First-principles data

Crystal & Space group & Functional & Formation energy [eV per atom] \\
\hline
Sc2Rh4ZnIn & R-3m & DFT-HSE06 & -1.05 \\
ordered AlTe$_{0.5}$S$_{0.5}$ & P4/mmm & PET-OMAD-S (machine-learned potential) & -0.32 \\
HfH2Te2 & C2/m & RPA@r²SCAN & -0.52 \\
TaW$_3$S$_7$Te & P3m1 & optB86b-vdW & -0.89 \\
Nb3Mo7 & C2/m & PET-MAD-S 1.6 (machine-learned potential) & -0.07 \\
AuAlS$_2$ & I$\bar{4}$2d & DFT-HSE06 & -0.70 \\
CaMg$_5$ZnCu & C2/m & MACE-MPA-0 (machine-learned potential) & -0.09 \\
Fe4Pt5Ni & P4/mmm & DFT-r2SCAN & -0.30 \\